First-principles data

compound	system	method	remark	result
AlCl3 on Si-CH3-terminated α-cristobalite SiO2(101) (4.9 Si-CH3 per nm²)	coverage 0.61 × 10¹⁴ cm⁻², molecular state	ωB97M-V//r2SCAN+rVV10	not checked against measurements	adsorption energy with respect to 1/2 Al2Cl6(g) -0.22 eV
Sb_3/W2N(001), tetragonal β-Mo2N prototype, unterminated	no reaction with the surface	DFT (PBEsol)	the same calculation in r2SCAN+rVV10 missed its lab check; the surface is metastable, as it has a lower form	energy of the heaped or upright form less the flat-lying form 3.10 eV
a-HfO2 between tungsten (110) contacts	Hf atom (bonded to 6 O at 2.04 to 2.25 Å; 3.1 Å into the amorphous HfO2 from the electrode's outer plane) in a stack	r2SCAN ΔSCF	atoms' shifts narrowly missed their lab check; one small model of the interface; the stack has a lower, rebuilt form; the oxide's binding energies are probably too high	Hf 4f core-level shift relative to the free HfF4 molecule (solid BE from EF, molecular BE from E_vac) -8.71 eV
freestanding (112)-oriented tetragonal Hf0.5Zr0.5O2 (P42/nmc) thin film with a thickness of 8 cation layers	indexing basis (a, b, c) = (3.6, 3.6, 5.2) Å, interleaved Hf and Zr planes, 2×1 surface mesh, both faces bare	r2SCAN+rVV10	not checked against measurements; it may have no barrier to the lower form; only metastable	cation interlayer distance d_1,2, counted from the surface and averaged over the two sides of the slab 1.527 Å; cation interlayer distance d_2,3, counted from the surface and averaged over the two sides of the slab 1.962 Å; cation interlayer distance d_3,4, counted from the surface and averaged over the two sides of the slab 1.786 Å; cation interlayer distance d_4,5, counted from the surface and averaged over the two sides of the slab 1.807 Å
transition state of the gas-phase protolysis Ir(MeCp)(chd) + HCl → Ir(chd)Cl + MeCpH	singlet path; MeCpH: 1-methylcyclopentadiene, chd: 1,3-cyclohexadiene	ωB97X-D3(BJ)	-	imaginary frequency ν‡ (absolute value) 256 cm^-1; Hirshfeld charge of the first reactant fragment 0.53 e
amorphous InGaZnO4 of low density (4.75 g/cm³)	In atom (bonded to 5 O; 3.74 Å from the defect) at interstitial H (charge -1; as H on metal; nearest metals Ga at 1.6 Å, Zn at 2.1 Å, Ga at 3.2 Å, Zn at 3.4 Å and In at 3.7 Å)	LAK on r2SCAN geometries	such values missed their lab check, which had only other elements; a learned potential made the glass; usually not the lowest form at this charge; the sign means little, as η is near 1	¹¹⁵In C_Q 316 MHz
HCl adsorbed on Al-terminated θ-CuAl2(001) precovered with 5.5 Cl per nm²	1.46 nm² cell	rev-vdW-DF2	this method missed its lab check on clean surfaces; an adsorbed state may be short-lived	surface binding energy of the adsorbate, Eb (negative if bound) -0.36 eV
oxygen vacancy with incorporated chlorine near the interface between amorphous HfO2 and the amorphous InGaZn4O7 beneath it	in the amorphous InGaZn4O7, 0.6 Å away from interface 1	HISS	one site in one model; a nearby site is lower; a lower state of another sort isn't counted; includes a wider rearrangement of the stack; a lower structure may be missing; not checked against measurements	energy gain on capture of a free Cl atom (positive if bound), Fermi level at the a-InGaZn4O7 valence band maximum -0.08 eV; Cl binding energy with EF at midgap of a-InGaZn4O7 (free-atom reference, positive = bound) 1.62 eV; energy gain on capture of a free Cl atom (positive if bound), Fermi level at the a-InGaZn4O7 conduction band minimum 3.32 eV
polar orthorhombic (Pca21) HfO2 with La on 12.5% of the cation sites and compensating vacancies on 3.12% of the O sites, with the dopants clustered on neighbouring sites	stress-free, Hf28La4O62 cell, single domain, axis 1 the long one and 3 along the polarization as counted from fluorite	DFT (PBEsol)	not checked against measurements; the polar phase is strongly distorted	elastic constant C44 57 GPa; elastic constant C55 60 GPa; elastic constant C66 93 GPa
Br* on clean Co(0001)	coverage of 1.19 nm⁻²	vdW-DF2	the same calculation in r2SCAN+rVV10 missed its lab check	adsorption energy, negative when adsorption is favourable -2.87 eV; adsorption energy with respect to 1/2 Br2(g) -1.82 eV
reaction SiH4(a) → SiH3(a) + H(a) on PtSi(011), Si termination, b < a < c axis convention	-	r2SCAN+rVV10//rev-vdW-DF2	not checked against measurements	ΔrE for separately adsorbed species -1.63 eV
individual Sn atom on a free-standing 1H-MoS2 monolayer in which O occupies one S site of the upper S plane	transition state for permeation through the layer	r2SCAN+rVV10	-	E_def(sheet) 8.67 eV
the gas-phase dissociation Cu(acac)(NCMe) → Cu(acac) + MeCN	NCMe: acetonitrile, acac: acetylacetonato	B2GP-PLYP-D3(BJ)//ωB97X-D3(BJ)	not checked against measurements	dissociation energy at 0 K 1.25 eV
the aqueous cleavage of the Sn-O bond of Sn(CH3)(OH)2-OSn(OH)2CH3 (a cluster model of a tin-oxo resist) by F⁻	3 further explicit waters, etchant at 1 mol/L, a path on which the metal first binds the new group	r2SCAN-D4/SMD//B3LYP-D4	this method missed its lab check; in ωB97M-V/SMD it lies below a neighboring minimum, so is no barrier from that side; includes the metal's uptake of water; the metal may hold too few waters; forms with a further bridge, which can be much lower, were left out	ΔG‡(TS1) vs. separated reactants (Sn–F formation, 25 °C) 10.1 kJ mol⁻¹
chlorinated (-111)-oriented slab of monoclinic HfO2 with 9.2 × 10¹⁴ chlorine atoms per cm²	reaction Hf* + 4 Cl* + 3 Hhfac(g) → Hf vacancy + HfCl(hfac)3(g) + 3 HCl(g) at a top Hf atom (originally bonded to 4 O and 3 Cl), 1.31 nm^2 surface supercell	RPBE//r2SCAN+rVV10	r2SCAN+rVV10 missed its lab check on which materials etch; includes the strain of a crowded layer; may include a rearrangement of the surface	overall energy of reaction per atom etched -2.23 eV
β-Si3N4(0001) with 6.0 F and 6.0 NH per nm²	surface Si atom (bonded to 4 N; 2.7 Å below the surface's top heavy atom; one of 9 alike)	r2SCAN on r2SCAN+rVV10 geometries	-	atoms-in-molecules (AIM) charge on Si in the ground state 3.09 e; Si Bader charge (core-hole state, incl. hole charge) 3.08 e